First-principles data

crystal, space group, case, functional, remark, result
monoclinic HfMo3S4Te2Se2, Cm, -, hybrid DFT (HSE06), doubtful: it includes the strain energy of another functional's geometry, formation energy per atom -0.79 eV per atom
tetragonal Ta5W4Cu, P4/mmm, -, hybrid DFT (HSE06), -, mean density of states in a window of roughly ±0.2 eV centred on EF 0.693 states/eV per atom
HfCo6Zn5, -, "(010)-oriented film, slab thickness ca. 12 Å, Miller indices {110} in the underlying cubic lattice, Li substitution at the outermost Zn positions", N12, doubtful, magnetization M 0.30 μ_B/atom
tetragonal In4AlP4As, I-4m2, -, PET-OMat-S (machine-learned potential), -, "elastic constant C44 43.01 GPa; Poisson's ratio (Voigt–Reuss–Hill average) 0.270; Vickers hardness predicted by an empirical model 4.968 GPa; aggregate compressional wave velocity VP 4.860 km s⁻¹; speed of sound (shear waves, polycrystal) 2.730 km s⁻¹; Debye temperature from elastic wave velocities 306.2 K"
orthorhombic FrAuSe(100) slab, Cmcm, 14.6 Å thin film, DFT-PBEsol, -, surface energy γ 0.14 J m⁻²
orthorhombic Ni3Sn2Sb, Cmcm, -, DFT-PBEsol, -, V/N 16.7 Å^3/atom
tetragonal VMo2, I4/mmm, -, hybrid DFT (HSE06), -, mean density of states in a window of roughly ±0.4 eV centred on EF 0.433 states/eV per atom
Mg4RhPd2Ag, R-3m, "neutral Rh vacancy, 32-atom cell", TM, -, mean density of states in a window of roughly ±0.4 eV centred on EF 0.402 states/eV per atom